We ran ωB97M-V//ωB97X-D3(BJ) on gaseous (CH3)2CHNC(N(CH3)2)NC(CH3)2 (remark: not checked against measurements; the ion is at best metastable) and found that its adiabatic electron affinity (AEA) is -0.36 eV.
When gaseous HfF2(OH)2 (name: difluorodihydroxohafnium) is calculated with CCSD(T)//ωB97X-D3(BJ) (remark: not checked against measurements; the ion is at best metastable; a dipole-bound anion wouldn't show in this basis), the adiabatic electron affinity (AEA) is -0.21 eV.
When gaseous PbH4 (name: lead tetrahydride) is calculated with ωB97M-V//ωB97X-D3(BJ) (remark: not checked against measurements; the ion is at best metastable), the adiabatic electron affinity (AEA) is -0.15 eV and the anion vertical electron detachment energy (VEDE) is 1.34 eV.
We ran B2GP-PLYP-D3(BJ)//ωB97X-D3(BJ) on gaseous AlMe(acac) (name: (acetylacetonato)(methyl)aluminium) (remark: not checked against measurements; a ground state's spin is unsure) and found that its adiabatic electron affinity (AEA) is 0.69 eV and its anion vertical electron detachment energy (VEDE) is 0.99 eV.
When gaseous HCOOMe (name: methyl formate) is calculated with PBE0-D3(BJ)//ωB97X-D3(BJ) (remark: not checked against measurements; the ion is at best metastable), the adiabatic EA (anion relaxes to weakly associated fragments) is -0.16 eV and the vertical detachment energy of the anion (weakly bound fragments) is 3.83 eV.
When gaseous (CH3)2SiHOSiH(CH2)CH3 is calculated with ωB97M-V//ωB97X-D3(BJ) (remark: not checked against measurements), the adiabatic electron affinity (AEA) is 1.38 eV.
We ran ωB97M-V//ωB97X-D3(BJ) on gaseous Co(CO)2(OH2) (name: aquadicarbonylcobalt) (remark: not checked against measurements; a ground state's spin is unsure; spin-contaminated) and found that its adiabatic EA (anion relaxes to weakly associated fragments) is 0.78 eV.
When gaseous CoCp(CO)(N2) (name: carbonyl(cyclopentadienyl)(dinitrogen)cobalt) is calculated with ωB97M-V//ωB97X-D3(BJ) (remark: not checked against measurements; the double hybrid and the other functionals disagree; a ground state's spin is unsure; spin-contaminated; the ion is at best metastable), the adiabatic electron affinity (AEA) is 0.64 eV.
We ran r²SCAN-D4//ωB97X-D3(BJ) on gaseous HfCp2F2 (name: bis(cyclopentadienyl)difluorohafnium) (remark: not checked against measurements; more diffuse functions might bind the anion more; the ion is at best metastable; a dipole-bound anion wouldn't show in this basis) and found that its adiabatic electron affinity (AEA) is -0.09 eV.
When gaseous InMe2(dmp) (name: (3-dimethylaminopropyl)dimethylindium (DADI)) is calculated with ωB97M-V//ωB97X-D3(BJ) (remark: not checked against measurements; the ion is at best metastable; a dipole-bound anion wouldn't show in this basis), the adiabatic electron affinity (rearranged anion) is -0.41 eV.
We ran B2GP-PLYP-D3(BJ)//ωB97X-D3(BJ) on gaseous BH3(OMe2) (name: (dimethyl ether)trihydridoboron) (remark: not checked against measurements; the ion is at best metastable; a dipole-bound anion wouldn't show in this basis) and found that its adiabatic EA (anion relaxes to weakly associated fragments) is -0.56 eV.
We ran B2GP-PLYP-D3(BJ)//ωB97X-D3(BJ) on gaseous Al(OAc)3 (name: tris(acetato)aluminium) (remark: not checked against measurements; the ion is at best metastable) and found that its adiabatic electron affinity (rearranged anion) is -0.47 eV and its VDE (rearranged anion) is 2.16 eV.
We ran ωB97M-V//ωB97X-D3(BJ) on gaseous Al(iPr)Cl2 (name: dichloro(isopropyl)aluminium) (remark: not checked against measurements) and found that its adiabatic electron affinity (AEA) is 0.79 eV and its anion vertical electron detachment energy (VEDE) is 1.81 eV.
When gaseous CMe2 (name: dimethylcarbon) is calculated with B2GP-PLYP-D3(BJ)//ωB97X-D3(BJ) (remark: a ground state's spin is unsure), the adiabatic electron affinity (AEA) is 0.31 eV.
When gaseous Ru(allyl) (name: (allyl)ruthenium) is calculated with CCSD(T)//ωB97X-D3(BJ) (remark: not checked against measurements; a ground state's spin is unsure; lacks the spin-orbit correction), the adiabatic electron affinity (AEA) is 0.48 eV.
When gaseous HNSi (name: iminosilylene) is calculated with CCSD(T)//ωB97X-D3(BJ) (remark: more diffuse functions might bind the anion more; the ion is at best metastable), the adiabatic electron affinity (AEA) is -0.23 eV.
When gaseous C7H6 (SMILES [CH]c1ccccc1) is calculated with ωB97M-V//ωB97X-D3(BJ) (remark: not checked against measurements; a ground state's spin is unsure), the adiabatic electron affinity (AEA) is 1.19 eV.
We ran r²SCAN-D4//ωB97X-D3(BJ) on gaseous SnMe3(NH2) (name: amidotrimethyltin) (remark: not checked against measurements; the ion is at best metastable) and found that its adiabatic electron affinity (AEA) is -0.37 eV and its anion vertical electron detachment energy (VEDE) is 0.69 eV.
We ran ωB97M-V//ωB97X-D3(BJ) on gaseous GaMe(hfac) (name: (hexafluoroacetylacetonato)(methyl)gallium) (remark: not checked against measurements; a ground state's spin is unsure) and found that its adiabatic electron affinity (AEA) is 1.60 eV and its anion vertical electron detachment energy (VEDE) is 2.84 eV.
We ran ωB97M-V//ωB97X-D3(BJ) on gaseous TiCl2(StBu) (name: (tert-butanethiolato)dichlorotitanium) (remark: not checked against measurements) and found that its adiabatic electron affinity (AEA) is 1.88 eV.
We ran r²SCAN-D4//ωB97X-D3(BJ) on gaseous SeHEt (name: ethylhydridoselenium) (remark: not checked against measurements; the ion is at best metastable) and found that its adiabatic EA (anion relaxes to weakly associated fragments) is -0.15 eV and its vertical detachment energy of the anion (weakly bound fragments) is 2.26 eV.
When gaseous SnH3(NiPr2) (name: (diisopropylamido)trihydridotin) is calculated with r²SCAN-D4//ωB97X-D3(BJ) (remark: not checked against measurements; the ion is at best metastable), the adiabatic electron affinity (AEA) is -0.03 eV and the anion vertical electron detachment energy (VEDE) is 1.21 eV.
When gaseous SeOCl2 (name: dichlorooxoselenium) is calculated with CCSD(T)//ωB97X-D3(BJ), the adiabatic electron affinity (AEA) is 2.72 eV.
When gaseous OsH (name: osmium monohydride) is calculated with r²SCAN-D4//ωB97X-D3(BJ) (remark: not checked against measurements; a ground state's spin is unsure), the adiabatic electron affinity (AEA) is 1.02 eV and the anion vertical electron detachment energy (VEDE) is 1.00 eV.
We ran B2GP-PLYP-D3(BJ)//ωB97X-D3(BJ) on gaseous GaCl2(NHtBu) (name: (tert-butylamido)dichlorogallium) (remark: not checked against measurements) and found that its adiabatic electron affinity (AEA) is 1.11 eV and its anion vertical electron detachment energy (VEDE) is 2.59 eV.
We ran PBE0-D3(BJ)//ωB97X-D3(BJ) on gaseous SbH3 (name: antimony trihydride) (remark: not checked against measurements; the ion is at best metastable) and found that its adiabatic electron affinity (AEA) is -0.54 eV and its anion vertical electron detachment energy (VEDE) is 0.62 eV.
We ran r²SCAN-D4//ωB97X-D3(BJ) on gaseous HfH3 (name: hafnium trihydride) (remark: not checked against measurements; a ground state's spin is unsure) and found that its adiabatic electron affinity (AEA) is 0.61 eV and its anion vertical electron detachment energy (VEDE) is 0.60 eV.
When gaseous Fe(CO)2(CNMe) (name: dicarbonyl(methyl isocyanide)iron) is calculated with ωB97M-V//ωB97X-D3(BJ) (remark: not checked against measurements; a ground state's spin is unsure; spin-contaminated), the adiabatic electron affinity (AEA) is 1.01 eV.
When gaseous c-C4H2F6 (name: 1,1,2,2,3,3-hexafluorocyclobutane) is calculated with r²SCAN-D4//ωB97X-D3(BJ) (remark: not checked against measurements; the ion is at best metastable), the adiabatic electron affinity with substantial bond lengthening in the anion is -0.03 eV and the VDE at the anion's greatly elongated equilibrium geometry is 2.62 eV.
When gaseous Co(MeCp)(CO)2 (name: dicarbonyl(methylcyclopentadienyl)cobalt) is calculated with PBE0-D3(BJ)//ωB97X-D3(BJ) (remark: not checked against measurements; the double hybrid and the other functionals disagree), the adiabatic electron affinity (AEA) is 0.59 eV and the anion vertical electron detachment energy (VEDE) is 1.19 eV.
When gaseous AlCl(NH2)2 (name: diamidochloroaluminium) is calculated with r²SCAN-D4//ωB97X-D3(BJ) (remark: not checked against measurements; the ion is at best metastable), the adiabatic electron affinity (AEA) is 0.12 eV and the anion vertical electron detachment energy (VEDE) is 1.34 eV.
We ran ωB97M-V//ωB97X-D3(BJ) on gaseous CH2CH2CH2CH2CH2CH2SH (remark: not checked against measurements) and found that its adiabatic electron affinity (rearranged anion) is 2.57 eV.